Calculated properties

DFT (r2SCAN) run on alpha-Ga₄GeO₈, at 300 K finished: lattice thermal conductivity = 15 W/(m K), isotopically pure lattice thermal conductivity = 15 W/(m K), lattice thermal conductivity in 100 nm grains = 8.9 W/(m K), lattice thermal diffusivity = 5.4 mm²/s, isochoric heat capacity = 2.76 MJ/(m³ K), heat capacity weighted anharmonic linewidth percent of frequency = 1.4